Calculations on the aqueous conversion of [WO(C7H4O3)(OH)2(H2O)] (distorted octahedral, singlet, ligand bound by 1 carboxyl O and 1 phenolic O) to [WO2(C7H5O3)(OH)(H2O)] (octahedral, singlet, ligand bound by 1 carboxyl O and 1 phenolic O, protonated at carboxyl O) (balanced by liquid water; ligand, in any protonation state: salicylate) with ωB97M-V/SMD//B3LYP-D4 with no outer waters (remark: not checked against measurements) yield a standard free energy change ΔG° at 25 °C of -8.0 kJ mol⁻¹.
With rev-vdW-DF2, we obtain for an ordered monolayer of the alkyne C12H5F17 (R-C≡CH → RCC* + ½ H2, R = 1H,1H,2H,2H-perfluorodecyl) on (111) face of bare iridium (grafting density 2.24 molecules/nm², 1 per simulation cell) a n(gauche) for the tail bonds of 0 per cell, a mean count of surface attachment bonds of 4 per molecule and an average length of the bonds between the molecule's carbon and surface iridium of 2.06 Å.